Computed values

- Na2BaWF8 (P-1): r2SCAN+U shifted to the HSE06 gap index of refraction at 589 nm along a principal axis tilted 44° from b 1.49, refractive index at 27° from [001] at a wavelength of 589 nm 1.52, real part of the refractive index at 589 nm with the electric field 34° off the a axis 1.54
- Ba₂Cu₂F₇ (P1̄, no. 2): r2SCAN shifted to the HSE06 gap real part of the refractive index at 589 nm with the electric field 36° off the a axis 1.20, index of refraction at 589 nm for polarization perpendicular to the ac-plane 1.57, refractive index at 44° from [001] at a wavelength of 589 nm 1.60
- TaHTe2 (R3m): r2SCAN+rVV10 shifted to the HSE06 gap no(589 nm) 4.26, refractive index at 589 nm for light polarized along c 3.68
- indium(III) telluride (In₂Te₃) (Cc, no. 9): r2SCAN+rVV10 shifted to the HSE06 gap real part of the refractive index at 589 nm with the electric field 27° off the a axis 3.49, refractive index n along [010] at λ = 589 nm 3.54, refractive index at 57° from [001] at a wavelength of 589 nm 3.73
- C16H10N4O8Zn2 (P21/c): r2SCAN+rVV10 shifted to the HSE06 gap real part of the refractive index at 589 nm with the electric field 32° off the a axis 1.53, refractive index n along [010] at λ = 589 nm 1.89, refractive index at 45° from [001] at a wavelength of 589 nm 2.05
- Bi₂MgPdO₆ (P2₁/c, no. 14): r2SCAN shifted to the HSE06 gap principal refractive index at 589 nm (axis nearly normal to the ab plane) 2.83, refractive index n along [010] at λ = 589 nm 2.85, real part of the refractive index at 589 nm with the electric field 4° off the a axis 3.16
- Ag₂As₃ (C2/m, no. 12): r2SCAN shifted to the HSE06 gap real part of the refractive index at 589 nm with the electric field 17° off the a axis 4.45, refractive index n along [010] at λ = 589 nm 4.57, refractive index at 39° from [001] at a wavelength of 589 nm 4.90
- FeCrF₆ (R3̄, no. 148): r2SCAN+U shifted to the HSE06 gap no(589 nm) 1.64, refractive index at 589 nm for light polarized along c 1.66
- Rb2Cu3PdF12 (R-3m): r2SCAN shifted to the HSE06 gap no(589 nm) 1.76, refractive index at 589 nm for light polarized along c 1.98
- K₃Pr₂HoO₆ (C2/m, no. 12): r2SCAN shifted to the HSE06 gap refractive index at 589 nm normal to the ab plane 1.80, refractive index na at 589 nm 1.90, refractive index n along [010] at λ = 589 nm 1.90
- Na₂Y₂HfSe₆ (C2/m, no. 12): r2SCAN+rVV10 shifted to the HSE06 gap refractive index at 589 nm normal to the ab plane 2.49, refractive index na at 589 nm 2.77, refractive index n along [010] at λ = 589 nm 2.79
- Bi₂₄O₃₃(AsO₄)₂ (P222, no. 16): r2SCAN shifted to the HSE06 gap refractive index na at 589 nm 2.40, refractive index n along [010] at λ = 589 nm 2.42, refractive index at 589 nm for light polarized along c 2.38
- C₈H₂₀I₄N₂Pb (P2₁/c, no. 14): r2SCAN shifted to the HSE06 gap + SOC RI (589 nm, ⊥ bc plane) 2.14, refractive index n along [010] at λ = 589 nm 2.41, refractive index at 589 nm for light polarized along c 2.41
- Al₂Si₂O₅(OH)₄ (Cc, no. 9): r2SCAN+rVV10 shifted to the HSE06 gap real part of the refractive index at 589 nm with the electric field 9° off the a axis 1.55, refractive index n along [010] at λ = 589 nm 1.56, principal refractive index at 589 nm (axis nearly normal to the ab plane) 1.57; vs measured: refractive index 1.56 (dickite, at 589 nm, single listed value)
- Cs₂ThIBr₅ (I4mm, no. 107): r2SCAN+rVV10 shifted to the HSE06 gap no(589 nm) 1.88, refractive index at 589 nm for light polarized along c 1.91
- CaNTe (P2₁/c, no. 14): r2SCAN+rVV10 shifted to the HSE06 gap RI (589 nm, ⊥ bc plane) 2.30, refractive index n along [010] at λ = 589 nm 2.39, refractive index at 589 nm for light polarized along c 2.45